Calculated properties

Formula  Symmetry  System  Theory  Result
AuPt₃  Cmmm, #65  -  r2SCAN  density of states within about 0.2 eV of the Fermi level 1.122 states/eV per atom; mean Fermi velocity 4.053 10⁵ m/s
ZrTiPd2Si4  Pm  -0.75% biaxial strain in the (001) plane  PBEsol  density of states within about 0.2 eV of the Fermi level 0.421 states/eV per atom; energy relative to the unstrained cell 1.011 meV/atom; mean in-plane stress, positive in tension -1.393 GPa
Bi₂ZnHf₆  P6̄2m, #189  -  WC  density of states within about 0.2 eV of the Fermi level 0.431 states/eV per atom
Fe3IrSi4  R3  -  PBEsol+SOC  density of states within about 0.2 eV of the Fermi level 0.717 states/eV per atom; largest spin moment on one atom 0.417 μB; largest orbital moment on one atom, in size 0.004 μB